Simulation summary

At the r2SCAN+rVV10 level, double-layer PbSb2Te4 shows a normal stiffness of 30.5 GPa/nm, a shear stiffness of 17.5 GPa/nm and a gap between the layers' outermost nuclei of 2.94 Å.
According to r2SCAN+rVV10, bilayer LuOBr (remark: this method failed a lab check: normal stiffness) has a normal stiffness of 39.7 GPa/nm.